Simulation summary

* a shorted capacitor of wurtzite Al0.67Sc0.33N (0001) between Pt(111) electrodes, 8 cation planes thick, ordered alloy with zigzag chains of the rarer cation, fcc Pt strained to fit the film, abrupt single-domain model, polarized from bottom to top, with one N vacancy in the layer of cation plane 7 from the bottom, one per 55 Å², neutral cell, planes counted from the interface that the polarization points away from: r2SCAN+rVV10 (remark: not checked against measurements) polar cation–anion offset (out of plane, cation plane no. 1) 0.42 Å, polar cation–anion offset (out of plane, cation plane no. 2) 0.49 Å, polar cation–anion offset (out of plane, cation plane no. 3) 0.49 Å, polar cation–anion offset (out of plane, cation plane no. 4) 0.49 Å, polar cation–anion offset (out of plane, cation plane no. 5) 0.48 Å, polar cation–anion offset (out of plane, cation plane no. 6) 0.48 Å